First-principles data

crystal, symmetry, system, experimental value, theory, remark, result
SrV4O10, P-1, -, -, r2SCAN, -, lattice parameter a 6.114 Å; lattice parameter b 7.327 Å; lattice parameter c 8.967 Å
ordered BeHg0.5Zn0.5S2(0 1 0) slab, "Cm, No. 8", 5.5 Å thick film, -, HSE06, -, calculated Eg (direct) 3.172 eV
FeSbTe, "Pnma, No. 62", -, -, LDA, not the ground state, net magnetization 0.6 μB/atom
HfNb2IrO8, "Cmmm, No. 65", -, -, HSEsol, -, calculated E_gap 0.0 eV
Pb3Sn2SeTe4, I4/mmm, "(100) surface, 4.5 Å film", -, PBEsol, -, specific surface energy 0.3 J/m2
Zr4TiC5, I4/mmm, "(001) surface, 11.5 Å film", -, r2SCAN, -, electron work function 4.1 eV
Ti5Ge2Si, "Fmmm, No. 69", "neutral vacancy on the Ti sublattice (VTi) (14-fold site), 32-atom supercell", -, r2SCAN, -, density of states N(E) averaged over approximately EF ± 0.4 eV 0.966 states/eV per atom
LiBrF4, "I-4, No. 82", -, -, HSEsol, -, calculated largest spacing between adjacent energy levels near the Fermi level 5.338 eV; calculated E_gap (HOMO-LUMO) 5.338 eV
Sc2PtPd(1 1 0) slab, "Fm-3m, No. 225", 13.8 Å thick film, -, vdW-DF-cx, -, density of states N(E) averaged over approximately EF ± 0.2 eV 0.699 states/eV per atom
La2AuCu4Si3, "C222, No. 21", -, -, PBEsol, -, density of states N(E) averaged over approximately EF ± 0.4 eV 0.440 states/eV per atom
Ag3TeS3F, "R3m, No. 160", -, -, TASK, -, photon energy at which the absorption coefficient reaches 10 μm⁻¹ 2.479 eV; reflectivity at 589 nm 21.09 %; refractive index at 589 nm 2.699; imaginary part of the refractive index at 589 nm 0.007; refractive index at 193 nm 1.984; imaginary part of the refractive index at 193 nm 0.979
Co4Ni(0 1 0) slab, "Immm, No. 71", 3.5 Å thick film, -, PBEsol+DMFT, -, calculated E_gap 0.0 eV
W2OF8, C2/m, "Nb substituting for W, 1 in 6", -, r2SCAN+rVV10, doubtful, ΔE_sub -3.2 eV
ZrVTe4, "P2/m, No. 10", -, -, HSE06+D3(BJ), -, calculated E_gap 0.0 eV
MgRh2Si, P4/mmm, "neutral Rh-on-Mg antisite, 32-atom cell, from the pure elements", -, r2SCAN, -, E_f 1.1 eV
ordered Sn0.4Ge0.2Si0.4, "C2/m, No. 12", -, -, optB86b-vdW, -, calculated E_gap (HOMO-LUMO) 0.000 eV
ordered Cd0.6Hg0.4S0.4Se0.6, "R3m, No. 160", -, -, r2SCAN+SOC, doubtful: it includes the strain energy of another functional's geometry, enthalpy of formation -0.6 eV atom⁻¹
Mg3RhAg2, "P4/mmm, No. 123", "substitutional Mn impurity at the Mg site (MnMg) (13-fold site), sublattice concentration 1/12", -, PBEsol, -, density of states N(E) averaged over approximately EF ± 0.4 eV 0.333 states/eV per atom; spin polarisation of the electronic states near the Fermi level 3.69 %; total magnetization of the cell 3.859 Bohr magnetons; highest spin moment of any atom 3.675 Bohr magnetons
CuTiGe, "P6_3mc, No. 186", "neutral vacancy on the Cu sublattice (VCu), 36-atom supercell", -, r2SCAN, -, mean outward NN displacement Δr around the defect -0.068 Å; largest displacement magnitude among host-lattice atoms 0.164 Å
MgZrPtAg(1 1 0) slab, "F-43m, No. 216", 7.0 Å thick film, -, HSE06, -, density of states N(E) averaged over approximately EF ± 0.2 eV 0.513 states/eV per atom
CaLa2SbN, "P4/mmm, No. 123", "neutral vacancy on the N sublattice (VN), 40-atom supercell", -, r2SCAN, -, density of states N(E) averaged over approximately EF ± 0.4 eV 0.699 states/eV per atom
ordered In0.5Ga0.5P0.25Sb0.75(11-20) slab, "P3m1, No. 156", 6.5 Å thick film, -, PBEsol, -, calculated Eg (direct) 0.577 eV
Pb6SeTe5, "Pmmm, No. 47", "neutral vacancy on the Pb sublattice (VPb) (site 2 of 4), 24-atom supercell", -, r2SCAN, -, mean outward NN displacement Δr around the defect -0.010 Å; largest displacement magnitude among host-lattice atoms 0.151 Å
ferroelectric LiNbO3, R3c, "Ag substituting for Li, 1 in 8", undoped LiNbO3 (R3c): band gap = 4.0 eV (approximate value), AM05, -, calculated largest spacing between adjacent energy levels near the Fermi level 2.474 eV; calculated E_gap (HOMO-LUMO) 2.474 eV